DFT results

Formula & Symmetry & Case & Theory & Remark & Result \\
\hline
Ta2NbSe2Te4 & Cm & - & optB88-vdW & - & average DOS within approximately ±0.2 eV of the Fermi level 0.431 states/eV per atom \\
VMoN2 & P-6m2 & on the lattice of NbMoN2 & PBE & - & average DOS within approximately ±0.2 eV of the Fermi level 0.724 states/eV per atom \\
cubic NbC & F-43m & - & LDA & - & average DOS within approximately ±0.2 eV of the Fermi level 0.508 states/eV per atom; Fermi-surface average of vF 5.281 10⁵ m/s \\
Ni2Pt2GeSi3 & Pm & - & RPBE & doubtful: the k-mesh, or the interpolation on it, may be too coarse & average DOS within approximately ±0.2 eV of the Fermi level 0.305 states/eV per atom \\
tetragonal HfTi2N3 & I4/mmm & biaxially strained by +2.4% in the (100) plane & PBEsol & - & average DOS within approximately ±0.2 eV of the Fermi level 0.373 states/eV per atom; E(ε) − E(0) 18.98 meV atom⁻¹; mean in-plane normal stress in the tension-positive convention 12.39 GPa \\
Ni2In3 & C2/m & at 0.5 GPa & vdW-DF-C09 & - & average DOS within approximately ±0.2 eV of the Fermi level 0.529 states/eV per atom \\
monoclinic TaNbSe5 & Pm & - & PBEsol & - & average DOS within approximately ±0.2 eV of the Fermi level 0.611 states/eV per atom \\
hexagonal WN & P63/mmc & - & LAK & - & average DOS within approximately ±0.2 eV of the Fermi level 0.297 states/eV per atom \\
tetragonal PtCoNiSi6 & I4mm & external pressure of 6 GPa & PBEsol & - & average DOS within approximately ±0.2 eV of the Fermi level 0.132 states/eV per atom \\
monoclinic SnGe2 & C2/m & biaxially strained by +1% in the (001) plane & PBE+D3 & - & average DOS within approximately ±0.2 eV of the Fermi level 0.065 states/eV per atom; E(ε) − E(0) 1.680 meV atom⁻¹; mean in-plane normal stress in the tension-positive convention 0.925 GPa \\
trigonal Ta2AgCu3 & P3m1 & - & PBEsol & - & average DOS within approximately ±0.2 eV of the Fermi level 0.622 states/eV per atom \\
trigonal Mn2PtO3 & P-3m1 & lattice fixed to that of Mn2NiO3 & PBEsol & - & average DOS within approximately ±0.2 eV of the Fermi level 0.639 states/eV per atom; spin polarization near EF 12.18 %; largest atomic spin magnetic moment 3.408 Bohr magnetons \\
rhombohedral Ni2Al5 & R-3m & biaxially strained by +1.6% in the (0001) plane & LDA & - & average DOS within approximately ±0.2 eV of the Fermi level 0.399 states/eV per atom; E(ε) − E(0) 4.721 meV atom⁻¹; mean in-plane normal stress in the tension-positive convention 3.390 GPa \\
trigonal VPtS2Se2 & P3m1 & - & LDA & - & average DOS within approximately ±0.2 eV of the Fermi level 0.414 states/eV per atom; spin polarization near EF 70.87 %; largest atomic spin magnetic moment 1.168 Bohr magnetons \\
trigonal ordered Sn0.75Si0.25 & P3m1 & uniaxial [0001] strain of -1.5% & LDA & - & average DOS within approximately ±0.2 eV of the Fermi level 0.098 states/eV per atom \\
rhombohedral AuAsO2 & R-3m & lattice fixed to that of AuSbO2 & PBE & doubtful & average DOS within approximately ±0.2 eV of the Fermi level 0.067 states/eV per atom \\
Ag2CuSn & Pmm2 & +3% biaxial strain in the (010) plane, other dimensions held & PBE+D3 & - & average DOS within approximately ±0.2 eV of the Fermi level 0.280 states/eV per atom; mean in-plane normal stress in the tension-positive convention 4.807 GPa \\
A15 Nb3Al & Pm-3n & +0.5% uniaxial strain along [110] & PBE & doubtful: the cells may differ in a second way, such as a distortion that only some of them made, so their differences needn't come from the stated change & average DOS within approximately ±0.2 eV of the Fermi level 1.456 states/eV per atom; E(ε) − E(0) -1.702 meV atom⁻¹; uniaxial stress (+ tensile, − compressive) -0.832 GPa \\
rhombohedral AgBi2 & R-3m & - & AM05 & - & average DOS within approximately ±0.2 eV of the Fermi level 0.461 states/eV per atom; direction-averaged Drude plasma frequency 8.341 eV; in-plane Drude plasma frequency 9.026 eV; ħω_p,c 6.766 eV; orientation-averaged ρλ product 8.757 10⁻¹⁶ Ω m²; ρλ figure of merit for basal-plane transport 7.680 10⁻¹⁶ Ω m² \\
ReCl6 & R-3 & - & rev-vdW-DF2 & - & average DOS within approximately ±0.2 eV of the Fermi level 0.630 states/eV per atom; spin polarization near EF 69.68 %; largest atomic spin magnetic moment 0.772 Bohr magnetons \\
PtAs2 & I4/mmm & - & PBEsol & - & average DOS within approximately ±0.2 eV of the Fermi level 0.451 states/eV per atom; Fermi-surface average of vF 6.947 10⁵ m/s \\
rhombohedral Hf2Nb2C3N & R3m & - & PBEsol & - & average DOS within approximately ±0.2 eV of the Fermi level 0.340 states/eV per atom \\
Hf3Bi2S3 & P-62m & - & LDA & - & average DOS within approximately ±0.2 eV of the Fermi level 0.261 states/eV per atom \\
1T-PtSe2 & P-3m1 & +2.4% biaxial strain in the (0001) plane & PBE+D3(BJ) & - & average DOS within approximately ±0.2 eV of the Fermi level 0.253 states/eV per atom; E(ε) − E(0) 13.02 meV atom⁻¹; mean in-plane normal stress in the tension-positive convention 4.434 GPa \\
cubic ordered Hf0.75Ti0.25N & Pm-3m & under uniaxial strain of +2.4% in the [111] direction, other dimensions fixed & PBEsol & - & average DOS within approximately ±0.2 eV of the Fermi level 0.373 states/eV per atom; E(ε) − E(0) 8.582 meV atom⁻¹; uniaxial stress (+ tensile, − compressive) 10.70 GPa \\
monoclinic TaTiS2Se2 & C2/m & biaxially strained by -1.5% in the (100) plane & PBE+D3(BJ) & - & average DOS within approximately ±0.2 eV of the Fermi level 0.410 states/eV per atom; E(ε) − E(0) 5.229 meV atom⁻¹; mean in-plane normal stress in the tension-positive convention -2.765 GPa \\
L1₁-ordered CuPt & - & lattice fixed to that of NiPt & r2SCAN & doubtful & average DOS within approximately ±0.2 eV of the Fermi level 0.365 states/eV per atom \\
HfTa2O6 & P-3m1 & - & PBEsol & - & average DOS within approximately ±0.2 eV of the Fermi level 0.285 states/eV per atom \\
fluorite-type CoSi2 & Fm-3m & -1% biaxial strain in the (001) plane & PW91 & - & average DOS within approximately ±0.2 eV of the Fermi level 0.352 states/eV per atom; Fermi-surface average of vF 7.340 10⁵ m/s; E(ε) − E(0) 1.624 meV atom⁻¹; mean in-plane normal stress in the tension-positive convention -2.067 GPa \\
PtTe2 & P-3m1 & - & rev-vdW-DF2 & - & average DOS within approximately ±0.2 eV of the Fermi level 0.438 states/eV per atom; Fermi-surface average of vF 5.624 10⁵ m/s \\
NbS2 & - & 2D sheet & PBEsol & - & average DOS within approximately ±0.2 eV of the Fermi level 0.840 states/eV per atom \\
WTi2ZrN4 & P2/m & on the lattice of CrTi2ZrN4 & PBE & - & average DOS within approximately ±0.2 eV of the Fermi level 0.398 states/eV per atom \\